Simulation summary

## CaPtAl2 [R3m], Cd substituting for Ca, 1 in 8
DFT-HSE06 results
remark: doubtful
electronic density of states near the Fermi level (within about 0.4 eV): 0.299 states/eV per atom

## SrSbO2Cl [No. 11]
SCAN+rVV10 results
remark: doubtful: it includes the strain energy of another functional's geometry
ΔEf: -2.34 eV atom⁻¹

## BiNbO4 [I41/a], (101) surface, 9.6 Å film
DFT-PBEsol results
conduction band minimum below the vacuum level: 3.05 eV

## Cs2Li2TiO4 [P-1], As substituting for O (site 2 of 4), 1 in 16
DFT-HSE06 results
remark: doubtful: it relaxed to a cell whose proportions differ from the given one's by over 8%
calculated max. energy gap near EF: 1.780 eV
calculated HOMO-LUMO gap: 1.326 eV
cell spin magnetic moment: 1 μ_B
largest local spin magnetic moment μ_spin: 0.464 μ_B

## Au2HoSi2 [No. 139]
DFT-HSE06 results
calculated band gap Eg: 0.00 eV

## hexagonal InGaO3 [P63/mmc], Y substituting for In, 1 in 6
DFT-HSE06 results
lattice parameter a: 3.344 Å
c: 11.99 Å
average distance from the dopant site to its 6 nearest neighbors: 2.270 Å
volume change per atom: 1.166 %

## RuMn2C6N6 [No. 162], neutral Ru-on-Mn antisite (Ru_Mn), vs. pure elements, 30 atoms/cell
DFT-HSE06 results
ΔEf: 3.02 eV

## Y2ZrCo2 [Immm], (100) surface, 3.8 Å film
DFT-r2SCAN results
electronic density of states near the Fermi level (within about 0.2 eV): 0.650 states/eV per atom

## CoIr2Sc3 [No. 65], (010) slab, 6.7 Å thick
DFT-r2SCAN results
average nearest-neighbor distance ⟨dNN⟩: 2.711 Å
slab thickness between the outermost nuclei: 4.595 Å
separation of the closest pair of atoms: 2.666 Å

## BaSr4Ca8 [C2/m], (110) surface, 15.5 Å film
DFT-PBEsol results
surface energy σ: 0.53 J/m²

## Sr2GeAsSb [No. 2], Au substituting for Ge (Au_Ge), site fraction 1/6
DFT-r2SCAN results
energy of substitution: -0.73 eV

## NaK2Cs3P3H3 [No. 146]
DFT-PBEsol results
ΔEf: -0.32 eV atom⁻¹

## Al6Zn3La2 [No. 157], Lu substituting for La (Lu_La), site fraction 1/6
DFT-r2SCAN results
energy of substitution: 0.77 eV

## Ga4NiPd3 [No. 146], Mn substituting for Ni (Mn_Ni), site fraction 1/4
DFT-PBEsol results
energy of substitution: 0.82 eV

## Bi2CoLa4 [No. 139], (100) slab, 5.0 Å thick
HISS results
calculated band gap Eg: 0.00 eV

## GaAgAu2Ba [No. 119], (100) slab, 4.4 Å thick
DFT-PBEsol results
surface energy σ: 0.76 J/m²